Calculated properties

r2SCAN+U shifted to the HSE06 gap gives Ba2FeV2O8(OH) (space group P21/m) a refractive index at 589 nm (nearly perpendicular to the bc plane) of 2.01, a refractive index at 589 nm (along b) of 2.03 and a refractive index at 589 nm (at 8° from c) of 2.10.
r2SCAN shifted to the HSE06 gap predicts that CoPaNpS4 (space group P-1) has a refractive index at 589 nm (at 16° from c) of 3.28, a refractive index at 589 nm (at 32° from a) of 3.06 and a refractive index at 589 nm (at 26° from b) of 3.71.